Calculated properties

Compound, Symmetry, Theory, Calculated band-gap energy [eV]
CaCu2Au4, I4/mmm, DFT-r2SCAN, 0.00
monoclinic HfGa2Br4Cl2, "C2/m, monoclinic", DFT-HSE06, 3.54